Simulation summary

compound  symmetry  case  functional  calculated bandgap energy [eV]
Zn3SiGe2C3S3  P31m  P31m order with 67% unlike pairs  HSE06@PBE  2.5
ordered Cs<sub>0.5</sub>Rb<sub>0.5</sub>H  P4/mmm, No. 123  -1.2% (110) biaxial strain  GW (G0W0@PBE)  4.5
Nb<sub>2</sub>VCr  P4/mmm, No. 123  in the Nb<sub>2</sub>VMo lattice  DFT-HSE06  0.0
Pb<sub>3</sub>S<sub>2</sub>Te  C2/m, No. 12  ordered Immm structure  DFT-HSE06  0.7